Simulation summary

| Crystal | Space group | Functional | Result |
|---|---|---|---|
| monoclinic Au₆Ba₂GeSb | #12 | r²SCAN | interband ε2 at 0.5 eV 79; interband ε2 at 0.75 eV 48; interband ε2 at 1 eV 28; interband ε2 at 1.25 eV 25; interband ε2 at 1.5 eV 21; interband ε2 at 2 eV 12 |
| SD-Li₂PO₂N | - | HSE06 | calculated minimum direct energy gap 7.61 eV; calculated SOC-corrected band gap 7.57 eV |
| trigonal RbCsSeS | #156 | r2SCAN+rVV10 shifted to the HSE06 gap | calculated onset energy in excess of the band gap Eg 0.57 eV; direct absorption onset at α = 10 μm⁻¹ 3.91 eV; optical absorption coefficient for vertical transitions at a wavelength of 589 nm 0.00 per μm; photovoltaic efficiency limit of a 0.5 μm film from direct optical transitions 5.5 % |
| tetragonal InMgSr₆ | #139 | r²SCAN | mean Bader atomic volume of strontium 40.2 Å³; mean Bader atomic volume of magnesium 56.9 Å³; mean Bader atomic volume of indium 65.2 Å³ |
| orthorhombic Nb₅Ta₇ | #71 | r²SCAN | bandwidth of hyperbolic dispersion 0.00 eV; average interband ε₂ between 800 and 2500 nm 8.6 |
| CdZnTe2 | Cm | r2SCAN+rVV10 | electron effective mass 0.12 m0 |
| monoclinic UCu₂Ba₂Se₅ | #12 | r2SCAN+rVV10 | effective density of states for holes at T = 300 K 4.8e+19 cm⁻³; E(VB) − E(VB−1) in the spin channel of the valence-band maximum 0.22 eV; absolute VBM↑–VBM↓ separation 0.30 eV |
| monoclinic Mn(SO₄)₂ (manganese disulfate) | #12 | r2SCAN+U+rVV10 | elastic stiffness C44 10.1 GPa; elastic stiffness C55 20.2 GPa; elastic stiffness C66 9.3 GPa; elastic stiffness C15 -4.5 GPa; elastic stiffness C25 -1.8 GPa; elastic stiffness C35 -15.2 GPa |